Computed values

Formula & Space group & System & Theory & Remark & Result \\
\hline
amorphous In-Zn oxide (In:Zn = 1:3) & - & Zn atom (bonded to 4 O; 3.83 Å from the defect) at an O vacancy holding one H (charge -1; as H on metal; the missing O was bonded to 1 In and 3 Zn; nearest metals Zn at 1.5 Å, Zn at 1.8 Å, In at 2.0 Å, Zn at 2.5 Å and Zn at 3.1 Å) & r2SCAN meta-GGA & such values missed their lab check; a learned potential made the glass; it may ionize in a larger cell; metals trap two of the electrons, and in HSE06 such forms are almost never as stable as charge +1 & QCC C_Q for Zn-67 14.9 MHz; quadrupolar asymmetry parameter η$_Q$ 0.38 \\
single Cs atom on free-standing ML 1H-WS$_2$ with a pair of nearest-neighbour vacant S columns & - & - & rev-vdW-DF2 on r²SCAN+rVV10 geometries & not checked against measurements & activation energy for penetration of the sheet from the site where it lands 7.14 eV \\
amorphous Ga-Zn mixed oxide with a molar Ga-to-Zn ratio of 5:1 & - & O atom (bonded to 1 Ga and 2 Zn; 3.33 Å from the defect) at interstitial H (charge +1; as a hydroxyl; nearest metals Ga at 2.5 Å, Zn at 2.6 Å, Ga at 2.8 Å, Ga at 3.4 Å and Zn at 3.5 Å) & HSE06 on r²SCAN geometries & such values missed their lab check; a learned potential made the glass; includes a lasting rearrangement of the glass & oxygen-17 quadrupolar coupling C_Q 4.83 MHz \\
gaseous Al(OiPr)3 & - & name: triisopropoxoaluminium & binary-encounter-Bethe (BEB) theory on Hartree-Fock orbitals with an ωB97M-V threshold & not checked against measurements & Maxwell-averaged electron ionisation rate coefficient ⟨σv⟩ at T$_e$ = 2 eV 4e-16 m³/s; Maxwell-averaged electron ionisation rate coefficient ⟨σv⟩ at T$_e$ = 3 eV 3.9e-15 m³/s; Maxwell-averaged electron ionisation rate coefficient ⟨σv⟩ at T$_e$ = 5 eV 3e-14 m³/s; Maxwell-averaged electron ionisation rate coefficient ⟨σv⟩ at T$_e$ = 10 eV 1.8e-13 m³/s \\
clean (110) surface of molybdenum & - & reaction [C4H9O3P]H* + Ru(EtCp)2 → [C4H9O3P]Ru(EtCp)* + EtCpH (Ru(EtCp)2 = bis(ethylcyclopentadienyl)ruthenium) at a full inhibitor layer of butylphosphonic acid (bound by BuPO3H2 → PC4H10O3* + ½ H2; 5.9 per nm²), less one molecule per cell,, supercell area of 1.54 nm² & rev-vdW-DF2//r²SCAN+rVV10 & not checked against measurements; from a constrained structure, not a true saddle; the reference layer relaxed to a lower form & E$_{TS}$ − E(separated reactants) 6.43 eV; activation energy from the adsorbed state 6.99 eV \\
amorphous indium gallium zinc oxide with an atomic ratio of In:Ga:Zn = 1:1:2 & - & O atom (bonded to 1 In, 1 Ga and 2 Zn; 3.59 Å from the defect) at interstitial H (charge -1; as H on metal; nearest metals Zn at 1.7 Å, Ga at 1.7 Å, Zn at 2.9 Å, Zn at 3.0 Å and In at 3.3 Å) & r2SCAN meta-GGA & such values missed their lab check; a learned potential made the glass; usually not the lowest form at this charge; includes a lasting rearrangement of the glass & oxygen-17 quadrupolar coupling C_Q -1.55 MHz; quadrupolar asymmetry parameter η$_Q$ 0.69 \\
clean (0001) surface of ruthenium & - & reaction [C2H5O]* + Ru(chd)(CO)3 → [C2H5O]Ru(chd)(CO)2* + CO (Ru(chd)(CO)3 = tricarbonyl(1,3-cyclohexadiene)ruthenium) at a full inhibitor layer of ethanol (bound by EtOH → C2H5O* + ½ H2; 5.7 per nm²), less one molecule per cell,, at a gas pressure of 10 Pa, in a 1.57 nm² simulation cell & transition-state theory on rev-vdW-DF2//r²SCAN+rVV10 & not checked against measurements; a spectator ligand has slipped on or left its metal; from a constrained structure, not a true saddle; the top may be a constrained point on the way into the layer; with estimated vibrations & base-10 logarithm of the per-site net rate in s⁻¹ at 150 °C, assuming no competing reactions -10.5; base-10 logarithm of the per-site net rate in s⁻¹ at 250 °C, assuming no competing reactions -8.9; base-10 logarithm of the per-site net rate in s⁻¹ at 350 °C, assuming no competing reactions -7.8 \\
Al$_2$Cu & I4/mcm & In-on-Al substitution & r2SCAN meta-GGA & - & partial charge on indium from Bader analysis -0.08 e; local magnetic moment on In 0.0 Bohr magnetons; V$_{rel}$ 7.8 Å³; minimum In-Cu distance 2.65 Å; minimum In-Al distance 2.78 Å \\